Formula  Case  Method  Remark  Result
clean surface of amorphous Al₂O₃  reaction Al* + NbF5(g) → [1 Nb in Al's place, with 2 F adsorbed]* + AlF3(g) at a top Al atom (originally bonded to 3 O), lateral cell area of 1.11 nm²  r²SCAN+rVV10  not checked against measurements; one patch of a glass that a learned potential made  energy change of the conversion reaction -1.55 eV
S substituting for Ru at the Σ9 (221)[1-10] symmetric tilt grain boundary in CsCl-type RuAl  one solute atom per 0.80 nm²  PBEsol  not checked against measurements  Rice-Wang change in cleavage work per impurity atom (negative when embrittling), impurity at its minimum-energy site on either cleaved surface -2.94 eV
(101) face of alpha-cristobalite SiO₂ with 2.4 O-bound trimethylsilyl groups and 2.4 OH groups per square nanometre  C atom (in a molecule with no bond to the surface; bonded to H and 2 C) of intact adsorbed acetylacetone (enol), surface coverage 0.61 nm⁻²  PBEsol ΔSCF on r²SCAN+rVV10 geometries  its lab check passed, but had no case like this; one of several forms of this termination; at best metastable, as a reacted form is lower  C 1s core-level binding energy (CLBE, from the surface's pre-adsorption vacuum level, aligned to one measured peak) 289.86 eV
the gas-phase reaction AlF3(NH2Me) → AlF3 + MeNH2  -  CCSD(T)//PBE0-D3(BJ)  -  bond dissociation enthalpy, ΔH_298 178.8 kJ mol⁻¹
monoclinic ZrO₂(1̄11), hydroxylated (4.5 bridging OH per nm²)  HfCl4 adsorbed on a full inhibitor layer of bis(dimethylamino)dimethylsilane (bound by SiMe2(NMe2)2 + H* → SiC4H12N* + C2H7N; 2.3 per nm²), lateral cell area: 1.33 nm²  r²SCAN+rVV10  the reference layer relaxed to a lower form  nearest-neighbour distance from the molecule's Hf to inhibitor H 3.43 angstrom; elevation of the precursor's Hf above the highest non-hydrogen atom of the undisturbed layer 2.9 angstrom; net molecular charge in the adsorbed state (Bader partitioning) 0.00 e
hydrogen transfer from adsorbed COH to the N-terminated ε-TaN(101̄1) surface to form adsorbed CO  -  harmonic transition-state theory on RPBE//rev-vdW-DF2  -  decadic logarithm of the forward rate coefficient in s⁻¹ at 200 °C 8.2; decadic logarithm of the forward rate coefficient in s⁻¹ at 300 °C 9.0; decadic logarithm of the forward rate coefficient in s⁻¹ at 400 °C 9.6; common logarithm of the rate constant of the back reaction in s⁻¹ per site, at 300 °C and unit coverages 1.8
an isolated pair of neutral Tc and In atoms  lowest electronic state found, head-on collision, by centre-of-mass energy  scalar-relativistic PBE0  not checked against measurements  r_min(E = 1000 eV) 0.701 angstrom; r_min(E = 3000 eV) 0.501 angstrom
MFM capacitor at V = 0 (film: Pca21 Hf₀.₅Zr₀.₅O₂ (111), both electrodes: Ru (0001))  6 cation planes thick, ordered alloy, hcp Ru strained to fit the film, abrupt single-domain model, polarization counted from cubic fluorite, with La in place of all the outermost cations and 1/2 O removed for each outermost cation at its top interface, polarized away from the top interface, at the interface that the polarization points toward  r²SCAN+rVV10  not checked against measurements  areal number density of film Hf to electrode Ru contacts 13.3 per nm²; smallest interatomic separation between film-side Hf and electrode-side Ru 3.01 angstrom; average Hf(film)–Ru(electrode) contact distance 3.31 angstrom